First-principles data

HSE06 gives BaGe₂I₆ (space group R-3m, rhombohedral) a calculated energy band gap of 2.43 eV.
PET-OMat-S (machine-learned potential) predicts that MoWC₂ (space group P6₃/mmc, hexagonal) has a heat of formation of -0.09 eV/atom.
HSEsol+SOC gives IrZnCuGa (space group F-43m, cubic) a density of states within about 0.2 eV of the Fermi energy of 0.319 states/eV per atom and a mean Fermi velocity ⟨vF⟩ of 9.319 10⁵ m/s.
PBEsol predicts that RuNiGe (space group P4/nmm) has a volume per atom of 12.8 A^3/atom.
PBEsol gives SrAg₂Se₂ (space group P-3m1, trigonal) a heat of formation of -0.86 eV/atom.
HSE06 gives Mo₂Cr₃Fe (space group R-3m, rhombohedral) (at 8 GPa) a density of states within about 0.2 eV of the Fermi energy of 0.696 states/eV per atom.
HSE12+SOC gives TiSi (space group P4/mmm) a calculated energy band gap of 0.00 eV. As measured, TiSi (Pnma) has a band gap of 0 eV (metallic, no gap).
PET-OMAD-S (machine-learned potential) predicts that PbGe₅ (space group P6₃mc, hexagonal) has a lowest optical-branch frequency at the BZ center (negative for an imaginary mode) of 18.98 1/cm.
r2SCAN gives Y₂CSe (space group R-3m, rhombohedral) a volume per atom of 20.2 A^3/atom.
HSE06 gives LiZrRuSb (space group F-43m, cubic) a calculated min. direct gap of 2.423 eV.
HSE06 predicts that Cu₃Si (tricopper silicide) (space group Pm-3m, cubic) (remark: without LO-TO splitting) has a maximum zone-center phonon frequency (no LO-TO splitting) of 266 1/cm.
HSE06 predicts that SnCSi (space group P-3m1, trigonal) has a volume per atom of 17.2 A^3/atom.
vdW-DF-cx predicts that LiYTe₂ (space group P3m1, trigonal) has a calculated min. direct gap of 2.036 eV.
r2SCAN predicts that K₂TeBr₄I₂ (space group I4/m, tetragonal) (+1.5% biaxial strain in the (001) plane) has a static dielectric constant ε0 of 9.3.
HISS+SOC gives Sc₂ZnGeO₆ (space group R3, rhombohedral) a volume per atom of 10.7 A^3/atom.
HSE06 predicts that magnetite (Fe3O4) (space group Fd-3m) (+1.5% uniaxial strain along [001]) has a magnetic moment per atom of 2.00 μ_B/atom. When unstrained Fe3O4 (Fd-3m) is measured, the saturation moment per atom is 0.586 μB (approximate).